Simulation summary

Within r²SCAN, amorphous Ga0.9Ba0.1O1.45 on 4H-SiC (remark: a learned potential made the glass) is found to have a density ρ of the insulating film of 4.756 g/cm^3 and an optical permittivity of the dielectric of 3.195.

Within r²SCAN+rVV10, HgBi$_{2}$S$_{4}$ (2L) is found to have an ideal work of separation of 0.565 J/m², a tangential stiffness of 18.6 GPa/nm and an interlayer distance between facing atomic planes of 1.976 angstrom.

Within r²SCAN, NiSi(001) contact to Si(001) with indium substituted for silicon at the interface (1.12×10¹⁴ per cm²) (remark: the contact is strongly strained; an idealized interface; this method failed its lab check) is found to have a relative energy when substituting for Si in the bulk-like region of Si (main interface site = 0) of 1.49 eV, an energy change on moving the dopant from the main interface site to the Si lattice site in the seventh atomic layer on the Si side of 1.39 eV, a substitutional impurity energy in the third atomic plane of silicon, referenced to the principal interface site of 0.79 eV, an energy change on moving the impurity from the main interface site to a substitutional site in the first silicon atomic layer of 0.00 eV, a ΔE (interface interstitial minus main interface site) of -0.06 eV and a dopant energy on the Si lattice site in the second NiSi atomic layer from the interface, relative to the primary interface site of 0.03 eV.

the a-Y$_{0.9}$Ge$_{0.1}$O$_{1.55}$/SiGe$_{3}$ interface was studied in r²SCAN with hybrid band edges (remark: a learned potential made the glass; this method failed its lab check), where its conduction band step from the semiconductor to the insulator equals 1.948 eV and its valence band step from the insulator to the semiconductor equals 2.901 eV.

tetragonal dimolybdenum nitride (101) on top of cubic ScPtSb(110) was studied in r²SCAN+rVV10 with HSE06 band edges (remark: this method failed a lab check: a barrier's change between two metals on one substrate), where its Schottky barrier Φ$_{n}$ equals 0.85 eV and its Schottky barrier Φ$_{p}$ equals -0.07 eV.

the junction between CdSe$_{0.625}$S$_{0.375}$ and Ga$_{0.375}$Al$_{0.625}$Sb grown on In$_{0.8125}$Ga$_{0.1875}$As(110) was studied in HSE06+SOC, where its valence band step from the second layer to the first layer equals -1.611 eV, its calculated band gap of the first layer equals 1.592 eV and its calculated band gap of the second layer equals 1.007 eV.

Cmcm LaRh(010) on I-42d CuPN2(101) was studied in r²SCAN+rVV10, where its closest atomic contact across the interface equals 2.26 angstrom and its interface dipole equals -2.05 eV.

Within r²SCAN+rVV10 with HSE06 band edges, P4/ncc Sr3SiO5(100) on P-3m1 La2O3(0001) is found to have a valence band step from the substrate to the film of 0.71 eV and a conduction band step from the substrate to the film of 1.05 eV.

Within r²SCAN+rVV10, R32 Ni3Se2(10-11) on Pbca PdSe2(001) is found to have a closest atomic contact across the interface of 2.33 angstrom and an interface dipole of -0.15 eV.

Within r²SCAN+rVV10 with HSE06 band edges, monolayer h-BN on PdBi2 is found to have a Schottky barrier Φ$_{n}$ of 2.463 eV and a Schottky barrier Φ$_{p}$ of 3.158 eV.

Within r²SCAN, TiC(111)/4H-SiC(000$\bar{1}$) contact with interfacial Ge_Si substitution (3.05×10¹⁴ per cm²) (remark: an idealized interface; this method failed its lab check on Si and Ge) is found to have an energy change on moving the dopant from bulk 4H-SiC to the interface of 0.03 eV and a ΔSBH for electrons (doped − undoped) of -0.02 eV.

interfacial bismuth impurity on silicon lattice sites, NiSi(100) on Si(111) (1.3×10¹⁴ per cm²) was studied in r²SCAN (remark: the contact is strongly strained; an idealized interface; this method failed its lab check), where its relative energy when substituting for Si in the bulk-like region of Si (main interface site = 0) equals 0.76 eV, its substitutional dopant energy in the sixth silicon atomic layer from the interface, referenced to the primary interface site equals 0.58 eV, its substitutional impurity energy in the third atomic plane of silicon, referenced to the principal interface site equals 0.30 eV, its energy difference ΔE (substitutional site in the 2nd Si atomic plane minus main interfacial site) equals 0.27 eV, its energy change on moving the impurity from the main interface site to a substitutional site in the first silicon atomic layer equals 0.00 eV and its energy difference ΔE (Si site in the bulk-like region of NiSi minus main interfacial site) equals 1.52 eV.